At the DFT (r2SCAN) level, an O atom (bonded to 2 In and 2 Zn; 3.38 Å from the defect) at an O vacancy with one H 2.3 Å away (charge -1; as H on metal; the missing O was bonded to 1 In and 3 Zn; the metals nearest to the vacant site are In at 1.5 Å, Zn at 1.7 Å, Zn at 1.9 Å, Zn at 2.4 Å and Zn at 3.4 Å) in amorphous In-Zn oxide (In:Zn = 1:1) (remark: such values missed their lab check; a learned potential made the glass; it may ionize in a larger cell; metals trap two of the electrons, and in HSE06 such forms are almost never as stable as charge +1) shows a ¹⁷O quadrupolar coupling constant C_Q of 2.76 MHz and an electric-field-gradient (EFG) asymmetry η of 0.39.

At the DFT (r2SCAN) level, an O atom (bonded to 1 Ga and 2 Zn at 1.85 to 1.95 Å) in amorphous In-Ga-Zn-O (In:Ga:Zn = 1:3:2) (defect-free, quenched sample 8) (remark: such values missed their lab check; a learned potential made the glass) shows a ¹⁷O quadrupolar coupling constant C_Q of 4.48 MHz and an electric-field-gradient (EFG) asymmetry η of 0.35.

At the DFT (r2SCAN) level, an O atom (bonded to 2 In, 1 Ga and 1 Zn at 1.87 to 2.24 Å) in amorphous In-Ga-Zn oxide (In:Ga:Zn = 2:3:1) (defect-free, quenched sample 7) (remark: such values missed their lab check; a learned potential made the glass) shows a ¹⁷O quadrupolar coupling constant C_Q of 4.06 MHz and an electric-field-gradient (EFG) asymmetry η of 0.48.

According to DFT (r2SCAN), an O atom (bonded to 2 In and 1 Ga; 2.70 Å from the defect) at an O vacancy holding two H (charge +2; as one H on metal and a hydroxyl; the missing O was bonded to 1 In and 2 Zn; nearest metals Zn at 1.9 Å, Zn at 2.0 Å, In at 2.1 Å, In at 3.3 Å and Ga at 3.4 Å) in amorphous In-Ga-Zn-O (In:Ga:Zn = 3:1:2) (remark: such values missed their lab check; a learned potential made the glass) has a ¹⁷O quadrupolar coupling constant C_Q of 5.59 MHz and an electric-field-gradient (EFG) asymmetry η of 0.54.

According to LAK on r2SCAN geometries, an O atom (bonded to 2 In, 1 Ga and 1 Zn; to 2 In, 1 Ga and 2 Zn without the defect; 3.39 Å from the defect) at interstitial H (charge -1; as a hydroxyl; nearest metals Zn at 2.4 Å, Zn at 2.5 Å, Ga at 2.5 Å, In at 2.8 Å and Ga at 3.0 Å) in amorphous In-Ga-Zn-O (In:Ga:Zn = 2:1:3) (remark: such values missed their lab check; a learned potential made the glass; metals trap two of the electrons, and in HSE06 such forms are almost never as stable as charge +1; includes a lasting rearrangement of the glass) has a ¹⁷O quadrupolar coupling constant C_Q of -0.66 MHz.

At the DFT (r2SCAN) level, an O atom (bonded to 4 Zn; 2.64 Å from the defect) at interstitial H (charge -1; as H on metal; nearest metals Zn at 1.7 Å, Ga at 1.7 Å, Zn at 2.5 Å, Zn at 2.9 Å and Zn at 3.1 Å) in amorphous In-Ga-Zn-O (In:Ga:Zn = 1:3:6) (remark: such values missed their lab check; a learned potential made the glass; usually not the lowest form at this charge) shows a ¹⁷O quadrupolar coupling constant C_Q of 1.22 MHz and an electric-field-gradient (EFG) asymmetry η of 0.76.

At the DFT (r2SCAN) level, an O atom (bonded to 3 In; to 4 In without the defect; 2.77 Å from the defect) at interstitial H (charge -1; as a hydroxyl; nearest metals In at 2.5 Å, In at 2.7 Å, In at 2.8 Å, In at 2.9 Å and In at 2.9 Å) in In2O3 (amorphous) (remark: such values missed their lab check; a learned potential made the glass; it may ionize in a larger cell; metals trap two of the electrons, and in HSE06 such forms are almost never as stable as charge +1; includes a lasting rearrangement of the glass) shows a ¹⁷O quadrupolar coupling constant C_Q of 5.16 MHz and an electric-field-gradient (EFG) asymmetry η of 0.10.

According to DFT (r2SCAN), an O atom (bonded to 1 In, 1 Ga and 1 Zn; 2.68 Å from the defect) at an O vacancy holding two H (charge +2; as one H on metal and a hydroxyl; the missing O was bonded to 1 In, 1 Ga and 1 Zn; nearest metals Ga at 1.7 Å, In at 2.3 Å, Zn at 2.4 Å, In at 3.3 Å and Zn at 3.4 Å) in amorphous In-Ga-Zn-O (In:Ga:Zn = 2:1:2) (remark: such values missed their lab check; a learned potential made the glass) has a ¹⁷O quadrupolar coupling constant C_Q of 5.65 MHz and an electric-field-gradient (EFG) asymmetry η of 0.26.

At the HSE06 on r2SCAN geometries level, an O atom (bonded to 2 Ga and 2 Zn; 2.50 Å from the defect) at an O vacancy (charge 0; the missing O was bonded to 2 Ga and 1 Zn; nearest metals Zn at 1.6 Å, Ga at 1.7 Å, Ga at 2.3 Å, Ga at 2.8 Å and Zn at 3.7 Å) in amorphous In-Ga-Zn-O (In:Ga:Zn = 1:2:1) (remark: such values missed their lab check; a learned potential made the glass) shows a ¹⁷O quadrupolar coupling constant C_Q of -4.53 MHz.

According to DFT (r2SCAN), an O atom (bonded to 3 Ga; 2.24 Å from the defect) at interstitial H (charge -1; as H on metal; nearest metals Ga at 1.7 Å, Ga at 1.9 Å, Ga at 2.7 Å, Ga at 3.3 Å and Ga at 3.4 Å) in amorphous GaZnO_x (Ga/Zn = 5/1) (remark: such values missed their lab check; a learned potential made the glass; usually not the lowest form at this charge) has a ¹⁷O quadrupolar coupling constant C_Q of 5.64 MHz and an electric-field-gradient (EFG) asymmetry η of 0.23.

At the LAK on r2SCAN geometries level, an O atom (bonded to 3 Ga; 3.93 Å from the defect) at an O vacancy holding two H (charge +2; as one H on metal and a hydroxyl; the missing O was bonded to 3 Ga; nearest metals Ga at 1.7 Å, Ga at 2.1 Å, Ga at 2.9 Å, Ga at 3.3 Å and Ga at 3.4 Å) in amorphous Ga2O3 (remark: such values missed their lab check; a learned potential made the glass) shows a ¹⁷O quadrupolar coupling constant C_Q of 5.52 MHz.

According to HSE06 on r2SCAN geometries, an O atom (bonded to 1 In, 2 Ga and 1 Zn; 3.61 Å from the defect) at two interstitial H from a split H2 (charge 0; as one H on metal and a hydroxyl; the metals nearest to either H are Zn at 1.6 Å, Ga at 2.4 Å, Zn at 2.5 Å, Ga at 2.6 Å and Zn at 2.7 Å) in amorphous InGaZnO4 of low density (5.53 g/cm³) (remark: such values missed their lab check; a learned potential made the glass) has a ¹⁷O quadrupolar coupling constant C_Q of -3.44 MHz.

At the DFT (r2SCAN) level, an O atom (bonded to 3 Ga; 2.76 Å from the defect) at an O vacancy holding one H (charge +1; as H on metal; the missing O was bonded to 3 Ga; nearest metals Ga at 2.0 Å, Ga at 2.1 Å, Ga at 2.2 Å, In at 3.5 Å and In at 3.7 Å) in amorphous InGaO_x (In/Ga = 1/5) (remark: such values missed their lab check; a learned potential made the glass) shows a ¹⁷O quadrupolar coupling constant C_Q of 4.67 MHz and an electric-field-gradient (EFG) asymmetry η of 0.69.

According to DFT (r2SCAN), an O atom (bonded to 2 Ga and 1 Zn; 3.43 Å from the defect) at interstitial H (charge +1; as a hydroxyl; nearest metals Ga at 2.4 Å, Zn at 2.4 Å, Ga at 2.6 Å, Ga at 3.1 Å and Ga at 3.3 Å) in amorphous GaZnO_x (Ga/Zn = 2/1) (remark: such values missed their lab check; a learned potential made the glass) has a ¹⁷O quadrupolar coupling constant C_Q of 5.29 MHz and an electric-field-gradient (EFG) asymmetry η of 0.11.

At the LAK on r2SCAN geometries level, an O atom (bonded to 3 Ga; 3.82 Å from the defect) (the higher in coupling of 2 such) at an O vacancy holding two H (charge 0; as two H on metals; the missing O was bonded to 2 Ga and 1 Zn; nearest metals Ga at 1.8 Å, Ga at 2.4 Å, Zn at 2.6 Å, Ga at 3.0 Å and Ga at 3.6 Å) in amorphous In-Ga-Zn-O (In:Ga:Zn = 1:4:1) (remark: such values missed their lab check; a learned potential made the glass; includes a lasting rearrangement of the glass) shows a ¹⁷O quadrupolar coupling constant C_Q of 5.33 MHz.

According to DFT (r2SCAN), an O atom (bonded to 1 In and 3 Zn; 3.74 Å from the defect) at an O vacancy holding one H (charge -1; as H on metal; the missing O was bonded to 1 In and 3 Zn; nearest metals Zn at 1.7 Å, Zn at 1.9 Å, In at 2.1 Å, Zn at 2.6 Å and Zn at 2.9 Å) in amorphous InZnO_x (In/Zn = 1/5) (remark: such values missed their lab check; a learned potential made the glass; it may ionize in a larger cell; metals trap two of the electrons, and in HSE06 such forms are almost never as stable as charge +1) has a ¹⁷O quadrupolar coupling constant C_Q of 2.09 MHz and an electric-field-gradient (EFG) asymmetry η of 0.89.

At the DFT (r2SCAN) level, an O atom (bonded to 2 In and 2 Ga; to 1 In and 2 Ga without the defect; 2.43 Å from the defect) at an O vacancy holding one H (charge +1; as H on metal; the missing O was bonded to 3 Ga; nearest metals Ga at 1.7 Å, Ga at 1.9 Å, Ga at 2.2 Å, In at 3.2 Å and Ga at 3.7 Å) in amorphous In-Ga oxide (In:Ga = 1:2) (remark: such values missed their lab check; a learned potential made the glass; includes a lasting rearrangement of the glass) shows a ¹⁷O quadrupolar coupling constant C_Q of -2.56 MHz and an electric-field-gradient (EFG) asymmetry η of 0.78.

According to LAK on r2SCAN geometries, an O atom (bonded to 2 In and 2 Ga; to 1 In and 2 Ga without the defect; 2.63 Å from the defect) at interstitial H (charge -1; as H on metal; nearest metals Ga at 1.6 Å, In at 2.3 Å, Zn at 2.7 Å, In at 2.8 Å and In at 3.3 Å) in amorphous In-Ga-Zn-O (In:Ga:Zn = 3:2:1) (remark: such values missed their lab check; a learned potential made the glass; usually not the lowest form at this charge) has a ¹⁷O quadrupolar coupling constant C_Q of -3.39 MHz.

According to DFT (r2SCAN), an O atom (bonded to 1 In and 2 Ga; 2.89 Å from the defect) at an O vacancy (charge +2; the missing O was bonded to 1 In and 2 Ga; nearest metals Ga at 1.9 Å, Ga at 2.1 Å, In at 2.4 Å, In at 3.4 Å and In at 3.6 Å) in amorphous InGaO_x (In/Ga = 1/1) (remark: such values missed their lab check; a learned potential made the glass) has a ¹⁷O quadrupolar coupling constant C_Q of 5.12 MHz and an electric-field-gradient (EFG) asymmetry η of 0.22.

According to DFT (r2SCAN), an O atom (bonded to 1 Ga and 2 Zn at 1.81 to 1.96 Å) in amorphous GaZnO_x (Ga/Zn = 1/2) (defect-free, quenched sample 3) (remark: such values missed their lab check; a learned potential made the glass) has a ¹⁷O quadrupolar coupling constant C_Q of 4.33 MHz and an electric-field-gradient (EFG) asymmetry η of 0.76.

At the HSE06 on r2SCAN geometries level, an O atom (bonded to 4 Zn; 3.44 Å from the defect) at interstitial H (charge -1; as H on metal; nearest metals Zn at 1.7 Å, Zn at 1.8 Å, Zn at 2.9 Å, Zn at 3.0 Å and Ga at 3.1 Å) in amorphous GaZnO_x (Ga/Zn = 1/5) (remark: such values missed their lab check; a learned potential made the glass; usually not the lowest form at this charge) shows a ¹⁷O quadrupolar coupling constant C_Q of 2.64 MHz.

According to LAK on r2SCAN geometries, an O atom (bonded to 3 In and 1 Zn; 2.85 Å from the defect) at an O vacancy (charge +2; the missing O was bonded to 3 In and 1 Zn; nearest metals In at 2.0 Å, Zn at 2.2 Å, In at 2.2 Å, In at 2.9 Å and Zn at 3.1 Å) in amorphous In-Ga-Zn-O (In:Ga:Zn = 10:1:1) (remark: such values missed their lab check; a learned potential made the glass; includes a lasting rearrangement of the glass) has a ¹⁷O quadrupolar coupling constant C_Q of 2.89 MHz.

At the LAK on r2SCAN geometries level, an O atom (bonded to 1 In and 3 Zn; 2.69 Å from the defect) at an O vacancy (charge +2; the missing O was bonded to 3 In and 2 Zn; nearest metals In at 2.3 Å, Zn at 2.5 Å, In at 2.5 Å, Zn at 2.5 Å and In at 2.6 Å) in amorphous In-Ga-Zn-O (In:Ga:Zn = 4:1:1) (remark: such values missed their lab check; a learned potential made the glass; includes a lasting rearrangement of the glass) shows a ¹⁷O quadrupolar coupling constant C_Q of 2.70 MHz.

At the LAK on r2SCAN geometries level, an O atom (bonded to 1 In and 3 Zn; 2.05 Å from the defect) at an O vacancy (charge +2; the missing O was bonded to 5 Zn; nearest metals Zn at 2.0 Å, Zn at 2.1 Å, Zn at 2.1 Å, Zn at 2.5 Å and Zn at 2.5 Å) in amorphous InZnO_x (In/Zn = 1/2) (remark: such values missed their lab check; a learned potential made the glass; includes a lasting rearrangement of the glass) shows a ¹⁷O quadrupolar coupling constant C_Q of -2.87 MHz.